{"formula": "Hg₂Cd₃S₄Se", "sg": "R3m", "case": "+3% isotropic strain within the (0001) plane", "xc": "PET-OMat-S (machine-learned potential)", "mean atomic volume [Å3/atom]": 28.2}
{"formula": "Al₂B₄N₃P₃", "sg": "C222", "xc": "r2SCAN", "length of lattice vector a [Å]": 4.503, "cell length b [Å]": 13.43, "lattice parameter c [Å]": 4.058, "theoretical density [g cm⁻³]": 3.142, "average nearest-neighbor distance [Å]": 1.767, "shortest P–X distance (X in the first shell) [Å]": 2.011}
{"formula": "TiNbC₂", "sg": "R3m", "xc": "HSE06", "formation energy from the elements [eV atom⁻¹]": -0.64}
{"formula": "Au₂Al₂SSe₃", "sg": "C2", "xc": "HSE06", "frequency of the lowest Γ-point optical mode (negative values denote imaginary frequencies) [cm^-1]": 37.61}
{"formula": "α-AgGaO2", "sg": "R-3m", "xc": "PBEsol on HSE06 bands + SOC", "electron mobility averaged over all directions at 300 K [cm²/Vs]": 253.9, "electron mobility (⊥ c, 300 K) [cm²/Vs]": 196.1, "mobility of electrons parallel to the c axis at T = 300 K [cm²/Vs]": 369.3, "300 K hole mobility μ_p, avg. over crystal directions [cm²/Vs]": 26.99, "mobility of holes parallel to the basal plane at T = 300 K [cm²/Vs]": 27.48, "out-of-plane (c-axis) hole mobility at 300 K [cm²/Vs]": 26.01}
{"formula": "K2SnMg2Te4", "sg": "C2/m", "xc": "PBEsol", "frequency of the lowest Γ-point optical mode (negative values denote imaginary frequencies) [cm^-1]": 37.55, "average high-frequency dielectric constant": 7.491, "directionally averaged long-wavelength refractive index": 2.737}
{"formula": "ordered MgSe₀.₆Te₀.₄", "sg": "Imm2", "xc": "evGW@r²SCAN", "calculated E_g [eV]": 3.87}
{"formula": "Ba3PbSbSe2Br", "sg": "Immm", "xc": "r2SCAN", "formation energy from the elements [eV atom⁻¹]": -1.70}
{"formula": "IrCoAl₂", "sg": "Fm3̄m", "case": "fixed IrRhAl₂ cell", "xc": "HISS", "electronic density of states near the Fermi level (within about 0.2 eV) [states/eV per atom]": 0.272, "spin polarisation in the vicinity of the Fermi level [%]": -4.31, "largest on-site spin moment [μ_B]": 1.562}
{"formula": "In₂Ga₂AsSb₃", "sg": "Pmm2", "case": "+2% isotropic strain within the (100) plane", "xc": "r2SCAN", "remark": "without LO-TO splitting", "maximum zone-center phonon frequency (no LO-TO splitting) [cm^-1]": 220}
{"formula": "ZrNbAs", "sg": "I4/mmm", "case": "+0.8% isotropic strain within the (001) plane", "xc": "HSE06", "electronic density of states near the Fermi level (within about 0.2 eV) [states/eV per atom]": 0.453, "E_strain [meV atom⁻¹]": 2.621, "mean biaxial stress (tension positive) [GPa]": 2.657}
{"formula": "CdZn₇Se₂Te₆", "sg": "Pmm2", "case": "under biaxial strain of +1.6% in the (010) plane, other dimensions fixed", "xc": "PBEsol", "E_strain [meV atom⁻¹]": 5.068, "mean biaxial stress (tension positive) [GPa]": 1.804}